Computed values

Task: estimate the r2SCAN result for zinc-blende MnSe.
Answer: volumetric mass density 4.46 g/cm^3, formation energy with respect to competing phases -204 meV per atom and atomization energy per atom 3.82 eV/atom
In the lab, MnSe (cubic, Fm-3m) shows a density of 5.45 g/cm³ (298 K). In the lab, MnSe (α, Fm-3m) shows a cohesive energy of 697.9 kJ/mol, or 3.617 eV per atom (0 K, mass spectrometry).

Task: estimate the r2SCAN+U result for K3CrBr5F in Pm.
Answer: formation energy -1.83 eV/atom

Q: What does r2SCAN+rVV10 give for cubic Eu₃AsCl₃ in #221?
A: The formation energy is -2.33 eV/atom.

Q: What does PBE give for Mn2OS in I-42d?
A: The maximum atomic magnetic moment μ_max is 3.52 μ_B, the saturation magnetization is 0.00 T and the E(lowest non-FM order) − E(FM) is -405 meV per magnetic atom.

Task: estimate the r2SCAN result for Cu2WO4 in Fmm2.
Answer: electronic contribution to the dielectric constant from r2SCAN 8.32

Q: What does r2SCAN+rVV10 give for orthorhombic Tl₂P₂S₆ in #71?
A: The volumetric mass density is 4.54 g/cm^3, the formation energy with respect to competing phases is -46 meV per atom and the atomization energy per atom is 3.44 eV/atom.

Task: estimate the PBE result for monoclinic BaBiAlS₄ in #14 (compare: mixture).
Answer: equilibrium volume V0 (GGA-PBE) 27.71 Å^3/atom and formation energy ΔEf at the Perdew–Burke–Ernzerhof level -1.173 eV/atom

Q: What does PBEsol+DMFT at 600 K with a fixed double counting, paramagnetic give for triclinic CoNi₅Ir in #1?
A: The DMFT gap in the paramagnetic phase is 0.0 eV, the mass enhancement m*/m from DFT+DMFT is 1.9, the coefficient of the T-linear electronic heat capacity per formula unit in DMFT is 74.3 mJ/(mol K²), the largest single-axis instantaneous local moment from dynamical mean-field theory is 1.67 μ_B and the maximum persistent local moment μ_loc (one Cartesian component, paramagnetic DMFT) is 1.0 μ_B.

Task: estimate the r2SCANh result for AlSi4C4N in I-4.
Answer: V/N 10.3 Å^3/atom

Q: What does r2SCAN give for monoclinic Yb₂Ta₃Ge₄ in #14?
A: The magnetization M is 0.00 Bohr magnetons per atom.

Q: What does G0W0@r2SCAN give for monoclinic SnGeSe₂ in #11?
A: The minimum direct G0W0 band gap (r2SCAN starting point) is 1.72 eV and the minimum direct gap minus fundamental gap from G0W0 on top of r2SCAN is 0.35 eV.

Task: estimate the PBE result for tetragonal SrNi₂Si₂ in #139.
Answer: V/N 16.8 Å^3/atom